Simulation summary

When tetragonal HgI6K2Sn (P4/mmm) is calculated with PBE, the formation energy from the elements is -0.88 eV/atom.

We ran PBEsol on monoclinic Bi5Ga6Sb (Cm) and found that its formation energy from the elements is 0.00 eV/atom.

We ran r2SCAN on cubic perovskite O3PbTi and found that its formation energy from the elements is -2.52 eV/atom. As measured, O3PbTi (tetragonal, P4mm) has a formation enthalpy of -1145.2 kJ/mol (298 K).

When orthorhombic Al6TiW (Cmmm) is calculated with r2SCAN, the formation energy from the elements is -0.34 eV/atom.

We ran WC on monoclinic CGe2Si (Cm) (remark: doubtful: it includes the strain energy of another functional's geometry) and found that its formation energy from the elements is 0.44 eV/atom.

We ran MACE-MPA-0 (machine-learned potential) on monoclinic Co3HfSi4 (Pm) and found that its formation energy from the elements is -0.48 eV/atom.

We ran PBE on orthorhombic CdF3H3Sn (Pmmm) (remark: doubtful: it includes the strain energy of another functional's geometry) and found that its formation energy from the elements is -0.92 eV/atom.

When tetragonal Cd3Mg2O5 (I-4m2) is calculated with TPSS (remark: doubtful: it includes the strain energy of another functional's geometry), the formation energy from the elements is -1.64 eV/atom.

When trigonal Re3Se3Te5W (P3m1) is calculated with rev-vdW-DF2, the formation energy from the elements is 0.06 eV/atom.

When tetragonal BiGeSbSe4 (I-4m2) is calculated with LDA, the formation energy from the elements is -0.18 eV/atom.

We ran rev-vdW-DF2 on monoclinic MnS3Sb (C2/m) and found that its formation energy from the elements is -0.44 eV/atom.

We ran LAK on trigonal MoN2Ta (P-3m1) and found that its formation energy from the elements is -0.66 eV/atom.

When tetragonal CuO2P (P4mm) is calculated with SevenNet-l3i5 (machine-learned potential), the formation energy from the elements is -0.42 eV/atom.

When trigonal PbSeSn2Te2 (P-3m1) is calculated with TPSS (remark: doubtful: it includes the strain energy of another functional's geometry), the formation energy from the elements is -0.40 eV/atom.

When KScO2 (R-3m) is calculated with RPBE, the formation energy from the elements is -2.71 eV/atom.

When cubic Co7Ge6Ta4 (Im-3m) is calculated with PBE, the formation energy from the elements is -0.28 eV/atom.